crystal	symmetry	functional	result
Sn$_6$As$_2$Te$_3$S	C2/m	r2SCAN+rVV10	imaginary part of the interband dielectric function at 3 eV 16; imaginary part of the interband dielectric function at 5 eV 3.5
MnPt$_5$Sb	P4/mmm	r2SCAN	imaginary part of the interband dielectric function at 0.5 eV 44; imaginary part of the interband dielectric function at 0.75 eV 42; imaginary part of the interband dielectric function at 1 eV 35; imaginary part of the interband dielectric function at 1.25 eV 40; imaginary part of the interband dielectric function at 1.5 eV 42; imaginary part of the interband dielectric function at 2 eV 33
Fe$_2$CoCuN	P4/mmm	r2SCAN	imaginary part of the interband dielectric function at 3 eV 13; imaginary part of the interband dielectric function at 5 eV 8.5
Sc$_4$Pd$_2$AgAu	R$\bar{3}$m	r2SCAN	imaginary part of the interband dielectric function at 0.5 eV 37; imaginary part of the interband dielectric function at 0.75 eV 15; imaginary part of the interband dielectric function at 1 eV 8.2; imaginary part of the interband dielectric function at 1.25 eV 6.6; imaginary part of the interband dielectric function at 1.5 eV 6.7; imaginary part of the interband dielectric function at 2 eV 4.8
B2 Mg2 Rh5 Zn1	No. 127	r2SCAN	imaginary part of the interband dielectric function at 3 eV 11; imaginary part of the interband dielectric function at 5 eV 7.4
La$_2$NiSi	R3m	r2SCAN	imaginary part of the interband dielectric function at 3 eV 10; imaginary part of the interband dielectric function at 5 eV 6.6
Er1 Pd3 S4	No. 223	r2SCAN	imaginary part of the interband dielectric function at 0.5 eV 23; imaginary part of the interband dielectric function at 0.75 eV 8.2; imaginary part of the interband dielectric function at 1 eV 2.5; imaginary part of the interband dielectric function at 1.25 eV 4.1; imaginary part of the interband dielectric function at 1.5 eV 6.0; imaginary part of the interband dielectric function at 2 eV 14
Mg$_6$ZnSn	P4/mmm	r2SCAN	imaginary part of the interband dielectric function at 0.5 eV 96; imaginary part of the interband dielectric function at 0.75 eV 43; imaginary part of the interband dielectric function at 1 eV 40; imaginary part of the interband dielectric function at 1.25 eV 42; imaginary part of the interband dielectric function at 1.5 eV 36; imaginary part of the interband dielectric function at 2 eV 19
HfZrNiIr	F$\bar{4}$3m	r2SCAN	imaginary part of the interband dielectric function at 0.5 eV 71; imaginary part of the interband dielectric function at 0.75 eV 68; imaginary part of the interband dielectric function at 1 eV 30; imaginary part of the interband dielectric function at 1.25 eV 18; imaginary part of the interband dielectric function at 1.5 eV 16; imaginary part of the interband dielectric function at 2 eV 8.0
Zr$_{12}$ZnAl$_3$	P4/mmm	r2SCAN	imaginary part of the interband dielectric function at 0.5 eV 72; imaginary part of the interband dielectric function at 0.75 eV 63; imaginary part of the interband dielectric function at 1 eV 53; imaginary part of the interband dielectric function at 1.25 eV 40; imaginary part of the interband dielectric function at 1.5 eV 34; imaginary part of the interband dielectric function at 2 eV 21
Sr2PtZn3Al4	P-4m2	r2SCAN	imaginary part of the interband dielectric function at 0.5 eV 85; imaginary part of the interband dielectric function at 0.75 eV 40; imaginary part of the interband dielectric function at 1 eV 24; imaginary part of the interband dielectric function at 1.25 eV 16; imaginary part of the interband dielectric function at 1.5 eV 18; imaginary part of the interband dielectric function at 2 eV 16
TiIrPdCu	F-43m	r2SCAN	imaginary part of the interband dielectric function at 0.5 eV 86; imaginary part of the interband dielectric function at 0.75 eV 67; imaginary part of the interband dielectric function at 1 eV 56; imaginary part of the interband dielectric function at 1.25 eV 45; imaginary part of the interband dielectric function at 1.5 eV 30; imaginary part of the interband dielectric function at 2 eV 20
BaCaBi	I4/mmm	r2SCAN+rVV10	imaginary part of the interband dielectric function at 0.5 eV 3.8; imaginary part of the interband dielectric function at 0.75 eV 5.1; imaginary part of the interband dielectric function at 1 eV 6.1; imaginary part of the interband dielectric function at 1.25 eV 5.4; imaginary part of the interband dielectric function at 1.5 eV 5.5; imaginary part of the interband dielectric function at 2 eV 7.0
Mg$_4$Ni$_2$Ga$_3$	C2/m	r2SCAN	imaginary part of the interband dielectric function at 0.5 eV 84; imaginary part of the interband dielectric function at 0.75 eV 47; imaginary part of the interband dielectric function at 1 eV 39; imaginary part of the interband dielectric function at 1.25 eV 30; imaginary part of the interband dielectric function at 1.5 eV 23; imaginary part of the interband dielectric function at 2 eV 17
CaYAg$_2$	P4/mmm	r2SCAN	imaginary part of the interband dielectric function at 3 eV 4.9; imaginary part of the interband dielectric function at 5 eV 3.5
Y$_4$Se$_7$	P$\bar{4}$2m	r2SCAN	imaginary part of the interband dielectric function at 0.5 eV 1.8; imaginary part of the interband dielectric function at 0.75 eV 0.71; imaginary part of the interband dielectric function at 1 eV 0.38; imaginary part of the interband dielectric function at 1.25 eV 0.31; imaginary part of the interband dielectric function at 1.5 eV 0.43; imaginary part of the interband dielectric function at 2 eV 0.84
YCoNiB$_2$	I$\bar{4}$m2	r2SCAN	imaginary part of the interband dielectric function at 0.5 eV 19; imaginary part of the interband dielectric function at 0.75 eV 29; imaginary part of the interband dielectric function at 1 eV 37; imaginary part of the interband dielectric function at 1.25 eV 23; imaginary part of the interband dielectric function at 1.5 eV 15; imaginary part of the interband dielectric function at 2 eV 16
MgIn$_2$	C2/m	r2SCAN	imaginary part of the interband dielectric function at 0.5 eV 172; imaginary part of the interband dielectric function at 0.75 eV 84; imaginary part of the interband dielectric function at 1 eV 68; imaginary part of the interband dielectric function at 1.25 eV 51; imaginary part of the interband dielectric function at 1.5 eV 32; imaginary part of the interband dielectric function at 2 eV 13
Au$_3$Ge$_2$Sb$_2$	P$\bar{1}$	r2SCAN	imaginary part of the interband dielectric function at 3 eV 7.7; imaginary part of the interband dielectric function at 5 eV 3.4
Mg$_3$Ir$_2$P$_2$	Cmcm	r2SCAN	imaginary part of the interband dielectric function at 3 eV 9.6; imaginary part of the interband dielectric function at 5 eV 8.1
MgGa$_6$Sn	P4/mmm	r2SCAN	imaginary part of the interband dielectric function at 0.5 eV 238; imaginary part of the interband dielectric function at 0.75 eV 122; imaginary part of the interband dielectric function at 1 eV 93; imaginary part of the interband dielectric function at 1.25 eV 70; imaginary part of the interband dielectric function at 1.5 eV 45; imaginary part of the interband dielectric function at 2 eV 23
MgAgAu$_6$	P$\bar{6}$m2	r2SCAN	imaginary part of the interband dielectric function at 0.5 eV 87; imaginary part of the interband dielectric function at 0.75 eV 27; imaginary part of the interband dielectric function at 1 eV 26; imaginary part of the interband dielectric function at 1.25 eV 17; imaginary part of the interband dielectric function at 1.5 eV 11; imaginary part of the interband dielectric function at 2 eV 5.3
Ni6InSb	Pmm2	r2SCAN	imaginary part of the interband dielectric function at 3 eV 7.9; imaginary part of the interband dielectric function at 5 eV 8.1
Mg$_7$Ag$_5$In	Imm2	r2SCAN	imaginary part of the interband dielectric function at 0.5 eV 175; imaginary part of the interband dielectric function at 0.75 eV 133; imaginary part of the interband dielectric function at 1 eV 77; imaginary part of the interband dielectric function at 1.25 eV 56; imaginary part of the interband dielectric function at 1.5 eV 31; imaginary part of the interband dielectric function at 2 eV 15
WMoCo	Fddd	r2SCAN	imaginary part of the interband dielectric function at 3 eV 25; imaginary part of the interband dielectric function at 5 eV 14
V$_4$FeRu$_5$	P4/mmm	r2SCAN	imaginary part of the interband dielectric function at 0.5 eV 75; imaginary part of the interband dielectric function at 0.75 eV 38; imaginary part of the interband dielectric function at 1 eV 26; imaginary part of the interband dielectric function at 1.25 eV 31; imaginary part of the interband dielectric function at 1.5 eV 37; imaginary part of the interband dielectric function at 2 eV 36
AgAsSe$_2$	P4mm	r2SCAN	imaginary part of the interband dielectric function at 0.5 eV 20; imaginary part of the interband dielectric function at 0.75 eV 65; imaginary part of the interband dielectric function at 1 eV 66; imaginary part of the interband dielectric function at 1.25 eV 56; imaginary part of the interband dielectric function at 1.5 eV 32; imaginary part of the interband dielectric function at 2 eV 12
LaRuGa	C2/m	r2SCAN	imaginary part of the interband dielectric function at 3 eV 13; imaginary part of the interband dielectric function at 5 eV 9.0
Ni$_2$SbSe$_3$	R$\bar{3}$m	r2SCAN+rVV10	imaginary part of the interband dielectric function at 3 eV 10; imaginary part of the interband dielectric function at 5 eV 4.6
BaIn8	I4/mmm	r2SCAN	imaginary part of the interband dielectric function at 3 eV 8.2; imaginary part of the interband dielectric function at 5 eV 2.0
Sr$_2$RhAu$_3$Ge$_4$	P$\bar{4}$m2	r2SCAN	imaginary part of the interband dielectric function at 0.5 eV 45; imaginary part of the interband dielectric function at 0.75 eV 41; imaginary part of the interband dielectric function at 1 eV 34; imaginary part of the interband dielectric function at 1.25 eV 27; imaginary part of the interband dielectric function at 1.5 eV 17; imaginary part of the interband dielectric function at 2 eV 10
NdPtGa	Pnma	r2SCAN	imaginary part of the interband dielectric function at 3 eV 9.4; imaginary part of the interband dielectric function at 5 eV 8.3